First-principles data

crystal	case	functional	remark	result
Si(100)-(2×1):Br with one Br per dimer Si atom	one impact of a neutral 35 eV Ar atom, incident along the normal, aimed at a point 0.1 Å from the highest atom, which is Br, on a line that passes 0.10 Å from Br 2.1 Å above the top and 0.70 Å from Si at the top, slab at 0 K, depths below the host's highest atom, negative above it	r2SCAN molecular dynamics	one trajectory, not a mean	kinetic energy of the projectile (at 1 fs) 35.01 eV; kinetic energy of the projectile (at 6 fs) 34.98 eV; kinetic energy of the projectile (at 11 fs) 34.33 eV; kinetic energy of the projectile (at 16.2 fs) 29.35 eV; kinetic energy of the projectile (at 23.7 fs) 1.80 eV; kinetic energy of the projectile (at 26.3 fs) 0.49 eV
clean α-Al2O3(0001) surface	one impact of a neutral 25 eV Ar atom, incident along the normal, on a line that passes 0.74 Å from O 0.1 Å below the top and 1.36 Å from Al at the top, slab at 0 K, depths below the host's highest atom, negative above it	r2SCAN molecular dynamics	the total energy wasn't well conserved; one trajectory, not a mean	kinetic energy of the projectile (at 1.2 fs) 25.03 eV; kinetic energy of the projectile (at 7.1 fs) 25.05 eV; kinetic energy of the projectile (at 13 fs) 24.75 eV; kinetic energy of the projectile (at 18.9 fs) 22.07 eV; kinetic energy of the projectile (at 26.5 fs) 10.05 eV; kinetic energy of the projectile (at 43.7 fs) 0.76 eV
initially bare TiN(100), after adding 8.4 Cl per nm²	one impact of a neutral 50 eV Ar atom, incident along the normal, aimed at a point 0.1 Å from the highest atom, which is Cl, on a line that passes 0.10 Å from Cl 2.2 Å above the top and 0.10 Å from Ti at the top, slab at 0 K, depths below the host's highest atom, negative above it	r2SCAN molecular dynamics	one trajectory, not a mean	kinetic energy of the projectile (at 0.8 fs) 50.02 eV; kinetic energy of the projectile (at 5 fs) 49.92 eV; kinetic energy of the projectile (at 9.2 fs) 48.82 eV; kinetic energy of the projectile (at 13.5 fs) 41.74 eV; kinetic energy of the projectile (at 18.7 fs) 14.98 eV; kinetic energy of the projectile (at 20 fs) 8.27 eV
reorganized amorphous Si3N4 network with fluorine and NH present	one impact of a neutral 5 eV O atom, incident along the normal, on a line that passes 1.77 Å from H 0.7 Å above the top and 1.30 Å from N at the top, slab at 0 K, depths below the host's highest atom, negative above it	r2SCAN molecular dynamics	the total energy wasn't well conserved; one trajectory, not a mean; a learned potential made the glass	kinetic energy of the projectile (at 1.2 fs) 5.06 eV; kinetic energy of the projectile (at 9.2 fs) 5.15 eV; kinetic energy of the projectile (at 17.2 fs) 5.03 eV; kinetic energy of the projectile (at 25.3 fs) 4.72 eV; kinetic energy of the projectile (at 33.5 fs) 4.83 eV; kinetic energy of the projectile (at 41.9 fs) 1.40 eV
low-quartz SiO2(0001) with 9.7 geminal silanol groups per square nanometre	one impact of a neutral 25 eV Ar atom, incident along the normal, on a line that passes 1.53 Å from O at the top and 1.77 Å from H 0.1 Å below the top, slab at 0 K, depths below the host's highest atom, negative above it	r2SCAN molecular dynamics	the total energy wasn't well conserved; one trajectory, not a mean	kinetic energy of the projectile (at 1.2 fs) 25.01 eV; kinetic energy of the projectile (at 7.1 fs) 24.90 eV; kinetic energy of the projectile (at 13 fs) 24.06 eV; kinetic energy of the projectile (at 19 fs) 21.22 eV; kinetic energy of the projectile (at 25.3 fs) 16.96 eV; kinetic energy of the projectile (at 32.4 fs) 9.66 eV
monolayer hexagonal BN (h-BN), freestanding	one impact of a neutral 15 eV Ar atom, incident along the normal, on a line that passes 0.71 Å from B at the top and 0.73 Å from N at the top, slab at 0 K, depths below the host's highest atom, negative above it	r2SCAN molecular dynamics	one trajectory, not a mean	kinetic energy of the projectile (at 95.3 fs) 1.13 eV; kinetic energy of the projectile (at 122.4 fs) 1.23 eV
aminated monoclinic HfO2(001), with 3.8 bridging NH2 and 3.8 bridging OH per nm², after adding 3.8 HF per nm²	one impact of a neutral 50 eV Ar atom, incident along the normal, on a line that passes 0.12 Å from F 0.3 Å above the top and 1.94 Å from Hf 0.8 Å below the top, slab at 0 K, at the moment of the greatest force on the projectile	r2SCAN molecular dynamics	the total energy wasn't well conserved; one trajectory, not a mean	kinetic energy of the projectile 23.51 eV
bare Ru(0001)	one impact of a neutral 25 eV Ar atom, incident along the normal, on a line that passes 0.77 Å from Ru at the top and 1.30 Å from Ru 2.0 Å below the top, slab at 0 K, depths below the host's highest atom, negative above it	r2SCAN molecular dynamics	one trajectory, not a mean	kinetic energy of the projectile (at 1.2 fs) 25.02 eV; kinetic energy of the projectile (at 7.1 fs) 24.95 eV; kinetic energy of the projectile (at 13 fs) 24.75 eV; kinetic energy of the projectile (at 19 fs) 23.55 eV; kinetic energy of the projectile (at 25.5 fs) 14.38 eV; kinetic energy of the projectile (at 28.6 fs) 6.86 eV
clean amorphous InGaZnO4 surface	one impact of a neutral 35 eV Ar atom, incident along the normal, aimed at a point 0.1 Å from the middle of the widest gap between the top atoms, on a line that passes 1.13 Å from O 1.8 Å below the top and 1.83 Å from Zn 2.4 Å below the top, slab at 0 K, depths below the host's highest atom, negative above it	r2SCAN molecular dynamics	one trajectory, not a mean; a learned potential made the glass	kinetic energy of the projectile (at 1 fs) 35.02 eV; kinetic energy of the projectile (at 6 fs) 34.86 eV; kinetic energy of the projectile (at 11 fs) 33.58 eV; kinetic energy of the projectile (at 16.3 fs) 28.63 eV; kinetic energy of the projectile (at 22.1 fs) 22.61 eV; kinetic energy of the projectile (at 28.5 fs) 18.64 eV
bare monoclinic ZrO2(-111)	one impact of a neutral 25 eV Ar atom, incident along the normal, aimed at a point 0.1 Å from the highest Zr atom, on a line that passes 1.71 Å from O at the top and 0.10 Å from Zr 0.9 Å below the top, slab at 0 K, depths below the host's highest atom, negative above it	r2SCAN molecular dynamics	one trajectory, not a mean	kinetic energy of the projectile (at 1.2 fs) 25.02 eV; kinetic energy of the projectile (at 7.1 fs) 25.03 eV; kinetic energy of the projectile (at 13 fs) 24.94 eV; kinetic energy of the projectile (at 18.9 fs) 23.96 eV; kinetic energy of the projectile (at 24.9 fs) 16.99 eV; kinetic energy of the projectile (at 30.2 fs) 2.22 eV
pristine (100)-oriented Si0.5Ge0.5 surface with p(2×2)-ordered asymmetric dimers	one impact of a neutral 35 eV Ar atom, incident along the normal, aimed at a point 0.1 Å from the middle of the widest gap between the top atoms, on a line that passes 0.51 Å from Ge 2.9 Å below the top and 1.52 Å from Ge 4.3 Å below the top, slab at 0 K, depths below the host's highest atom, negative above it	r2SCAN molecular dynamics	one trajectory, not a mean	kinetic energy of the projectile (at 33.8 fs) 7.96 eV; kinetic energy of the projectile (at 35.4 fs) 6.44 eV; kinetic energy of the projectile (at 64.6 fs) 6.61 eV; kinetic energy of the projectile (at 102.1 fs) 7.39 eV; kinetic energy of the projectile (at 123.3 fs) 7.98 eV; kinetic energy of the projectile (at 154.6 fs) 8.07 eV
clean MgO(100) surface	one impact of a neutral 35 eV Ar atom, incident along the normal, aimed at a point 0.1 Å from the middle of the widest gap between the top atoms, on a line that passes 1.40 Å from O at the top and 1.45 Å from Mg at the top, slab at 0 K, depths below the host's highest atom, negative above it	r2SCAN molecular dynamics	the total energy wasn't well conserved; one trajectory, not a mean	kinetic energy of the projectile (at 1 fs) 35.05 eV; kinetic energy of the projectile (at 6 fs) 35.06 eV; kinetic energy of the projectile (at 11 fs) 34.80 eV; kinetic energy of the projectile (at 16 fs) 33.04 eV; kinetic energy of the projectile (at 21.4 fs) 25.41 eV; kinetic energy of the projectile (at 25.1 fs) 16.37 eV